formula  space group  system  method  result
TaW3C2N2  Cm  -  optB88-vdW  density of states N(E) averaged over approximately EF ± 0.2 eV 0.227 states/eV per atom
monoclinic MnHgH₆  C2/m  -  vdW-DF-cx+SOC  density of states N(E) averaged over approximately EF ± 0.2 eV 0.134 states/eV per atom; highest spin magnetic moment among all atomic sites 2.908 μB; highest atom-resolved orbital moment mL in absolute value 0.006 μB
trigonal AlNi₄Hf₂Mg  P3̄m1  +1% biaxial strain in the (10-10) plane  HSE06  density of states N(E) averaged over approximately EF ± 0.2 eV 0.425 states/eV per atom
orthorhombic Sc₅P₄Se  Immm  -  PBEsol  density of states N(E) averaged over approximately EF ± 0.2 eV 0.181 states/eV per atom
tetragonal TaBa₂O₄  I4/mmm  +1.6% uniaxial strain along [001]  HSE06  density of states N(E) averaged over approximately EF ± 0.2 eV 0.260 states/eV per atom; total energy per atom referenced to zero strain 2.028 meV/atom; longitudinal stress in uniaxial tension (+) or compression (−) 2.597 GPa
tetragonal GaIn₃As₄  I4/mmm  at 1 GPa  r2SCAN  density of states N(E) averaged over approximately EF ± 0.2 eV 0.528 states/eV per atom
La4RhZn3  Pmm2  -  PBEsol  density of states N(E) averaged over approximately EF ± 0.2 eV 0.951 states/eV per atom
tetragonal NiAuPt₄Co₂  P4mm  -  r2SCAN  density of states N(E) averaged over approximately EF ± 0.2 eV 0.817 states/eV per atom; spin polarization near the Fermi level -60.76 %; highest spin magnetic moment among all atomic sites 2.199 μB
monoclinic Cu₃CdPd  C2/c  -  PBEsol  density of states N(E) averaged over approximately EF ± 0.2 eV 0.307 states/eV per atom
rhombohedral RuFeK₂O₆  R3m  -1.5% uniaxial strain along [0001], other dimensions held  r2SCAN  density of states N(E) averaged over approximately EF ± 0.2 eV 0.163 states/eV per atom; spin polarization near the Fermi level 14.31 %; highest spin magnetic moment among all atomic sites 1.702 μB; total energy per atom referenced to zero strain 1.011 meV/atom; longitudinal stress in uniaxial tension (+) or compression (−) -1.204 GPa
tetragonal PdPt₅Ta₄  P4/mmm  on the lattice of V4Pt5Pd  LDA  density of states N(E) averaged over approximately EF ± 0.2 eV 0.567 states/eV per atom
tetragonal InPt₃  I4/mmm  +0.8% uniaxial strain along [110]  HSE03  density of states N(E) averaged over approximately EF ± 0.2 eV 0.628 states/eV per atom; average Fermi velocity 4.612 10⁵ m/s; total energy per atom referenced to zero strain 0.434 meV/atom; longitudinal stress in uniaxial tension (+) or compression (−) 0.899 GPa
cubic AlNiPtMn  F4̄3m  at 4 GPa  r2SCAN  density of states N(E) averaged over approximately EF ± 0.2 eV 0.548 states/eV per atom; average Fermi velocity 5.436 10⁵ m/s; spin polarization near the Fermi level -40.13 %; highest spin magnetic moment among all atomic sites 3.821 μB
orthorhombic TaCa₂O₃  Immm  at 12 GPa  revTPSS  density of states N(E) averaged over approximately EF ± 0.2 eV 0.354 states/eV per atom
monoclinic SnNbHfS₆  Cm  -  LDA  density of states N(E) averaged over approximately EF ± 0.2 eV 0.299 states/eV per atom
orthorhombic Pd₂Co  Immm  +0.75% biaxial strain in the (001) plane  MS-B86bl  density of states N(E) averaged over approximately EF ± 0.2 eV 0.567 states/eV per atom; average Fermi velocity 5.185 10⁵ m/s; spin polarization near the Fermi level -48.28 %; highest spin magnetic moment among all atomic sites 2.177 μB